Simulation summary

According to r2SCAN, Li2B24C (P-4n2) has an interband part of Im ε(ω) at a photon energy of 0.5 eV of 29, an interband part of Im ε(ω) at a photon energy of 0.75 eV of 14, an interband part of Im ε(ω) at a photon energy of 1 eV of 7.9, an interband part of Im ε(ω) at a photon energy of 1.25 eV of 4.8, an interband part of Im ε(ω) at a photon energy of 1.5 eV of 3.5 and an interband part of Im ε(ω) at a photon energy of 2 eV of 2.5.